## GaScO3 in #63
DFT (r2SCAN) results
remark: doubtful: it includes the strain energy of another functional's geometry
formation energy: -2.92 eV atom⁻¹

## Sc6PSb5 in #12
vdW-DF-C09 results
remark: doubtful: it includes the strain energy of another functional's geometry
formation energy: -1.08 eV atom⁻¹